- am-InGaZnO4, Zn atom (bonded to 4 O; 3.60 Å from the defect) at an O vacancy holding one H (charge -1; as H on metal; the missing O was bonded to 1 In, 1 Ga and 1 Zn; nearest metals Ga at 1.8 Å, Zn at 2.1 Å, In at 2.6 Å, Zn at 2.7 Å and Zn at 3.3 Å): LAK on r²SCAN geometries (remark: such values missed their lab check; a learned potential made the glass; it may ionize in a larger cell; metals trap two of the electrons, and in HSE06 such forms are almost never as stable as charge +1; includes a lasting rearrangement of the glass) ⁶⁷Zn NQCC (C_Q) 17.9 MHz